Simulation summary

LaFeCoB2 in I-4m2, (100) surface, 5.4 Å film
functional: r2SCAN
mean nearest-neighbour (NN) spacing: 2.130 Å
film thickness t from the outermost nuclear positions: 4.040 Å
minimum nearest-neighbour distance: 1.872 Å

monoclinic Ti$_2$RhS$_4$ in #12, (110) slab, 9.7 Å thick layer
functional: r2SCAN
mean nearest-neighbour (NN) spacing: 2.345 Å
film thickness t from the outermost nuclear positions: 9.111 Å
minimum nearest-neighbour distance: 2.272 Å

tetragonal Sr$_2$IrNiO$_6$ in #87, (100) slab, 8.2 Å thick layer
functional: r2SCAN
mean nearest-neighbour (NN) spacing: 2.006 Å
film thickness t from the outermost nuclear positions: 7.593 Å
minimum nearest-neighbour distance: 1.786 Å

Sc2CuGa2 in P4/mbm, (100) surface, 9.7 Å film
functional: r2SCAN
mean nearest-neighbour (NN) spacing: 2.608 Å
film thickness t from the outermost nuclear positions: 8.597 Å
minimum nearest-neighbour distance: 2.453 Å

hexagonal W$_2$N$_3$, two-dimensional structure, layer count 2
functional: r2SCAN+D3(BJ)
mean nearest-neighbour (NN) spacing: 2.045 Å
distance between the outermost atomic planes: 12.84 Å
average interlayer spacing: 7.701 Å

orthorhombic Ni$_3$Sn$_2$Sb in #63, (110) slab, 17.7 Å thick layer
functional: r2SCAN
mean nearest-neighbour (NN) spacing: 2.542 Å
film thickness t from the outermost nuclear positions: 15.81 Å
minimum nearest-neighbour distance: 2.509 Å

hexagonal EuCdSn in #186, (10$\bar{1}$0) slab, 16.9 Å thick layer
functional: PBEsol
mean nearest-neighbour (NN) spacing: 3.019 Å
film thickness t from the outermost nuclear positions: 15.75 Å
minimum nearest-neighbour distance: 2.869 Å

La2GaTe in Cmcm, (001) surface, 4.4 Å film
functional: r2SCAN
mean nearest-neighbour (NN) spacing: 2.929 Å
film thickness t from the outermost nuclear positions: 2.853 Å
minimum nearest-neighbour distance: 2.565 Å